DFT results

KYS2(0001) deposited on AgInS2(101) | r2SCAN+rVV10 with HSE06 band edges | barrier height for holes going from KYS2 to AgInS2 1.29 eV | barrier height for electrons going from AgInS2 to KYS2 3.08 eV
R-3 BiI3(0001) on P63mc MgTe(10-10) | r2SCAN+rVV10 with HSE06 band edges | barrier height for holes going from BiI3 to MgTe -1.35 eV